Simulation summary

OFR2 predicts that cubic NiS2 has a lattice constant a of 5.610 Å. When it is measured, a = 5.682 Å (pyrite type, synthesised in LiCl-KCl melt, X-ray powder diffraction). DFT-HSE06 gives NaV2O4 [C2/c] a net magnetic moment of 0.43 μB/atom.